Simulation summary

We ran HSE06 on r2SCAN+rVV10 geometries on perovskite KNbO3 ((001) film at -3% biaxial strain, space group P4mm) (remark: not checked against measurements) and found that its computed band-gap energy is 3.06 eV. We ran r2SCAN-D4//ωB97X-D3(BJ) on the gas-phase ion-pair formation e⁻ + InCl2(NC4H8) → InCl2⁻ + NC4H8⁺ (rearranged) + e⁻ (ligand: pyrrolidino) (remark: not checked against measurements) and found that its thermodynamic threshold (T = 0 K) is 4.22 eV. When a germanium substitutional on aluminum in alpha-Al2O3 (charge -2, spin 1/2, about C3 symmetry, nucleus: O with 3 Al at 1.78 to 1.86 Å, 2.73 Å from the atom with the most spin, mean of 3 alike) is calculated with HSE (remark: this charge is never the stable one), the p-projected spin magnetization within the atom's PAW sphere is 0.020 electrons. We ran ωB97M-V//ωB97X-D3(BJ) on gaseous CH2SiH3 (name: silylmethyl radical) (remark: not checked against measurements) and found that its VIE is 9.30 eV, its adiabatic ionization potential with rearrangement of the cation is 6.86 eV, its EA_vert is 0.72 eV and its vertical photodetachment energy of the anion is 1.31 eV. We ran r2SCAN+rVV10 on the reaction O-[C3H9Si]* + InCp → O-In* + [C3H9Si]C5H5 (InCp = (cyclopentadienyl)indium) at a full inhibitor layer of (dimethylamino)trimethylsilane (bound by SiMe3(NMe2) + H* → SiC3H9* + C2H7N; 2.8 per nm²) on amorphous SiO2 with 4.1 OH/nm² (1.45 nm² surface unit cell) (remark: not checked against measurements; one patch of a glass that a learned potential made; the slab has a lower form) and found that its ΔE‡ relative to the separated reactants is 2.07 eV, its activation energy Ea referenced to the adsorbed state is 2.51 eV, its reaction energy to the adsorbed products, relative to the separated reactants is 0.78 eV and its energy of the separated products relative to the separated reactants is 1.25 eV. We ran PBE0-D3(BJ)//ωB97X-D3(BJ) on cleavage of the IF2–F bond in gas-phase IF3 (remark: not checked against measurements) and found that its bond cleavage energy at 0 K is 2.87 eV. We ran PBEsol on r2SCAN+rVV10 geometries on a freestanding rutile-type TiO2 (P42/mnm) nanosheet with (100) faces and a thickness of 6 cation layers (2 by 2 cell, each surface having taken up 3 HF for every 54 Å²) (remark: not checked against measurements; sensitive to the arrangement of H) and found that its absolute vacuum-level difference between the two surfaces is 0.01 eV. We ran HSE06 on r2SCAN geometries on a Zn atom (neighbours O at 1.89, 1.99 and 2.00 Å; H at 1.63 Å; nearest metal Zn at 2.77 Å; 1.63 Å from the defect) at interstitial H (charge -1; as H on metal; nearest metals Zn at 1.6 Å, Zn at 1.7 Å, Zn at 2.5 Å, Zn at 2.9 Å and Zn at 3.1 Å) in reduced-density amorphous InGaZnO4 (ρ = 5.53 g cm⁻³) (remark: such values missed their lab check; a learned potential made the glass; usually not the lowest form at this charge; includes a lasting rearrangement of the glass) and found that its ⁶⁷Zn quadrupole coupling C_Q (eQV_zz/h) is -14.9 MHz and its asymmetry parameter of the nuclear quadrupole interaction is 0.65. We ran r²SCAN on ZnO (P63mc) with Nb on 2.78% of the Zn sites (1.2×10²¹ cm⁻³) (periodic array of neutral dopants, at the undoped r2SCAN lattice, site symmetry m, no spin-orbit coupling) (remark: not checked against measurements; another form is close in energy, and other methods may prefer it; dopant states pin the Fermi level, so the carrier count is an estimate) and found that its mean energy of the lowest majority-spin Nb d level in the conduction band (above the valence band edge) is 2.45 eV, its bottom of the lowest majority-spin Nb d level in the conduction band (above the valence band edge) is 2.33 eV, its top of the lowest majority-spin Nb d level in the conduction band (above the valence band edge) is 2.58 eV, its occupation of the lowest majority-spin Nb d state in the CB is 86 % and its share on Nb of the lowest majority-spin Nb d level in the conduction band is 76 %. We ran GGA-PBEsol on the band of the symmetric C-H stretch of CH3 bonded to Si (3 modes per cell) at the reacting site after the step O-H* + SiMe3(NMe2) → O-SiMe3* + HNMe2 on 4H-SiC(0001) with 1 ML of OH atop the surface Si atoms (1.0 nm² supercell) (remark: an idealized termination; the product may have lower forms) and found that its average bond length for the stretching mode is 1.104 angstrom. We ran transition-state theory on r2SCAN+rVV10 on a single Co adatom on TiN(111), with a full layer of O in the places of the next N (remark: this method missed its lab check on barriers; an idealized termination) and found that its adatom hop rate per path along the easy diffusion direction at 25 °C is 420000 s⁻¹, its adatom hop rate per path along the easy diffusion direction at 100 °C is 1e+07 s⁻¹, its adatom hop rate per path along the easy diffusion direction at 250 °C is 4.1e+08 s⁻¹ and its adatom hop rate per path along the easy diffusion direction at 400 °C is 3.1e+09 s⁻¹. We ran r²SCAN on Mo on Os's site at the I2 stacking fault on (0001) in Os (P63/mmc) (remark: this method missed its lab check; the reference site may not be converged) and found that its Δγ per 1% of sites (dilute random solution estimate) is -0.2 mJ/m².